{"compound": "Fe2Co3", "space_group": "R-3m, rhombohedral", "method": "r2SCAN", "occupation n_3d per Fe atom": 6.7, "barycentre of the filled part of the Fe 3d band referenced to the Fermi energy [eV]": -3.23, "occupation n_3d per Co atom": 7.7, "barycentre of the filled part of the Co 3d band referenced to the Fermi energy [eV]": -3.01}
{"compound": "BiHgN", "space_group": "P-1, triclinic", "method": "r²SCAN+rVV10", "occupation n_6s per Bi atom": 1.9, "barycentre of the filled part of the Bi 6s band referenced to the Fermi energy [eV]": -11.08, "occupation n_6p per Bi atom": 3.3, "barycentre of the filled part of the Bi 6p band referenced to the Fermi energy [eV]": -2.66, "occupation n_5d per Hg atom": 10, "barycentre of the filled part of the Hg 5d band referenced to the Fermi energy [eV]": -7.26}
{"compound": "KNb(PO4)2", "space_group": "C2/c", "method": "r2SCAN", "occupation n_2p per O atom": 5.0, "VBM-referenced center of mass of the occupied O 2p partial DOS [eV]": -2.70}
{"compound": "Sc2Ni2Al", "space_group": "Immm, orthorhombic", "method": "r2SCAN", "occupation n_3d per Sc atom": 1.9, "barycentre of the filled part of the Sc 3d band referenced to the Fermi energy [eV]": -2.09, "occupation n_3d per Ni atom": 8.9, "barycentre of the filled part of the Ni 3d band referenced to the Fermi energy [eV]": -2.26, "occupation n_3p per Al atom": 2.7, "barycentre of the filled part of the Al 3p band referenced to the Fermi energy [eV]": -2.79}
{"compound": "LuCrO4", "space_group": "I4122, tetragonal", "method": "r²SCAN+U", "occupation n_2p per O atom": 4.8, "VBM-referenced center of mass of the occupied O 2p partial DOS [eV]": -4.13}
{"compound": "LuCo2CmO6", "space_group": "Pmc21, orthorhombic", "method": "r²SCAN+U", "occupation n_5d per Lu atom": 1.2, "VBM-referenced center of mass of the occupied Lu 5d partial DOS [eV]": -3.79, "occupation n_4f per Lu atom": 14, "VBM-referenced center of mass of the occupied Lu 4f partial DOS [eV]": -2.55, "occupation n_3d per Co atom": 7.1, "VBM-referenced center of mass of the occupied Co 3d partial DOS [eV]": -3.11}
{"compound": "Tl2Ba3SrCu2HgO10", "space_group": "I4mm", "method": "r²SCAN+U", "occupation n_3d per Cu atom": 9.2, "VBM-referenced center of mass of the occupied Cu 3d partial DOS [eV]": -3.93, "occupation n_5d per Hg atom": 9.6, "VBM-referenced center of mass of the occupied Hg 5d partial DOS [eV]": -7.81, "occupation n_2p per O atom": 5.1, "VBM-referenced center of mass of the occupied O 2p partial DOS [eV]": -3.02}
{"compound": "AcMgPuO6", "space_group": "P312, trigonal", "method": "r²SCAN+U", "occupation n_5f per Pu atom": 4.7, "VBM-referenced center of mass of the occupied Pu 5f partial DOS [eV]": -1.98, "occupation n_2p per O atom": 4.6, "VBM-referenced center of mass of the occupied O 2p partial DOS [eV]": -2.11}